IrRh in Pmmm, -1% uniaxial strain along [001]
functional: r2SCAN
longest center-to-vertex distance in the Rh coordination polyhedron: 2.710 Å
average transverse strain: 0.234 %

Ta3Ru2Rh2Co5 in Pmm2, No. 25, -1.5% biaxial strain in the (001) plane
functional: PBE
longest center-to-vertex distance in the Rh coordination polyhedron: 2.704 Å
strain component in the direction normal to (001): 1.599 %

Fe2RhCo in Cmcm, +1.5% biaxial strain in the (001) plane
functional: PBE
longest center-to-vertex distance in the Rh coordination polyhedron: 2.976 Å
strain component in the direction normal to (001): -1.215 %

RhPtO4 in Pmmm, -2.4% biaxial strain in the (001) plane
functional: PBE
longest center-to-vertex distance in the Rh coordination polyhedron: 2.003 Å
strain component in the direction normal to (001): 1.442 %

RuRhCo2Al4 in Pmm2, No. 25, -0.8% uniaxial strain along [010]
functional: PBEsol
longest center-to-vertex distance in the Rh coordination polyhedron: 2.962 Å
average transverse strain: 0.202 %

CaZrRh2In10 in Pmmm, No. 47, -3.6% uniaxial strain along [001]
functional: PBE
longest center-to-vertex distance in the Rh coordination polyhedron: 2.794 Å
average transverse strain: 1.095 %

RhCu2Al6 in C2/m, No. 12, at 15 GPa
functional: r2SCAN
longest center-to-vertex distance in the Rh coordination polyhedron: 2.714 Å
relative change in volume ΔV/V_0: -10.22 %

IrRh2Al3 in C2/m, No. 12, -3.6% biaxial strain in the (001) plane
functional: PBEsol
longest center-to-vertex distance in the Rh coordination polyhedron: 2.602 Å
strain component in the direction normal to (001): 2.705 %

PtRh2Ni3Al6 in Pmm2, +4.5% biaxial strain in the (100) plane
functional: PBEsol
longest center-to-vertex distance in the Rh coordination polyhedron: 3.144 Å
strain component in the direction normal to (100): -3.850 %